A free-standing 2.38 nm thick (0001) film of Co (P63/mmc) (12 atomic layers, 300 K, current along [1-100]) was studied in DFT-PBEsol (remark: not checked against measurements), where its ballistic conductance per unit width at E − EF = -0.2 eV equals 33.1 G₀/nm, its ballistic conductance per unit width at E − EF = -0.1 eV equals 33.6 G₀/nm, its ballistic conductance per unit width at E − EF = +0.1 eV equals 35.6 G₀/nm and its ballistic conductance per unit width at E − EF = +0.2 eV equals 36.9 G₀/nm.
A free-standing (111) slab, 0.8 nm thick, of Ni (No. 225) (4-layer slab at 300 K, current in the [10-1] direction) was studied in RPBE on rescaled PBEsol geometries (remark: not checked against measurements), where its Sharvin conductance per unit width equals 15.6 G₀/nm, its ballistic electrical conductance divided by cross-section area equals 1.48 ×10¹⁵ S/m², its area-normalized ballistic conductance relative to bulk equals 0.847, its bulk-normalized conductivity (CRTA, same τ as bulk) equals 0.894 and its majority-spin fraction of the ballistic conductance equals 35 %.
Within DFT-r2SCAN, a free-standing 1.9 nm thick (10-11) film of Re (P63/mmc) (18 atomic layers, both faces Re-terminated and cut 0.35 Å above the next layer, 300 K, current along [1-210]) (remark: not checked against measurements) is found to have a ballistic conductance per unit width at E − EF = -0.2 eV of 24.3 G₀/nm, a ballistic conductance per unit width at E − EF = -0.1 eV of 24.7 G₀/nm, a ballistic conductance per unit width at E − EF = +0.1 eV of 23.3 G₀/nm and a ballistic conductance per unit width at E − EF = +0.2 eV of 24.3 G₀/nm.
Within PBEsol + non-self-consistent spin-orbit coupling on rescaled r2SCAN geometries, a free-standing (0001) slab, 2.94 nm thick, of N1 Ta2 (No. 164) (18 atomic planes, Ta termination top and bottom, bulk-truncated d12(Ta–N) = 1.26 Å, 300 K, I ∥ [11-20]) (remark: not checked against measurements) is found to have a ballistic conductance per unit width at E − EF = -0.2 eV of 22.9 G₀/nm, a ballistic conductance per unit width at E − EF = -0.1 eV of 20.2 G₀/nm, a ballistic conductance per unit width at E − EF = +0.1 eV of 20.9 G₀/nm and a ballistic conductance per unit width at E − EF = +0.2 eV of 21.4 G₀/nm.